DFT results

formula & symmetry & functional & effective mass of electrons [m_e] \\
\hline
YAl$_{2}$N$_{3}$ & Cmc2$_{1}$ & DFT-PBEsol & 0.59 \\